1. CaGa₂As₂ (R3̄m), interstitial hydrogen atom (Hᵢ): r2SCAN with HSE06 band edges ε(0/−1) − Ev 0.01 eV, Ec − ε(0/−1) 0.39 eV
2. hexagonal La2O3 (P-3m1), N on O's site next to Si on La's site: HSE06 ε(+3/+2) − Ev 2.00 eV, Ec − ε(+3/+2) 3.31 eV, ε(+2/0) − Ev 2.10 eV, Ec − ε(+2/0) 3.21 eV, ε(0/−2) − Ev 4.74 eV, Ec − ε(0/−2) 0.57 eV
3. Sc₂SeS₂ (Immm), zirconium substituting for scandium (Zr_Sc): HSE06 ε(+1/0) − Ev 2.05 eV, Ec − ε(+1/0) 0.08 eV
4. Sn₃GeO₈ (Immm), aluminum substituting for tin (Al_Sn), site 4f at 0.25 0.5 0: HSE06 (remark: further charges may be stable) ε(+1/−1) − Ev 0.79 eV, Ec − ε(+1/−1) 2.10 eV
5. Ba5Se4S (Immm), Ba vacancy, site 2a at 0 0 0: r2SCAN+rVV10 with HSE06 band edges (remark: further charges may be stable) ε(+4/+2) − Ev 0.07 eV, Ec − ε(+4/+2) 2.76 eV, ε(+2/−1) − Ev 0.54 eV, Ec − ε(+2/−1) 2.29 eV, ε(−1/−2) − Ev 0.83 eV, Ec − ε(−1/−2) 2.01 eV
6. low quartz (SiO₂), arsenic substituting for silicon next to boron substituting for silicon (As_Si–B_Si): PBE0 (remark: the host may rearrange around As_Si–B_Si(-2)) ε(0/−2) − Ev 5.74 eV
7. cubic Y₂O₃ (Ia3̄), phosphorus substituting for oxygen (P_O): r2SCAN with HSE06 band edges (remark: further charges may be stable) ε(+3/+1) − Ev 2.34 eV, Ec − ε(+3/+1) 3.31 eV, ε(+1/−1) − Ev 3.41 eV, Ec − ε(+1/−1) 2.24 eV
8. Ba₂Mg(BO₃)₂ (R3̄m), magnesium monovacancy (V_Mg): r2SCAN with HSE06 band edges ε(−1/−2) − Ev 1.39 eV, Ec − ε(−1/−2) 5.21 eV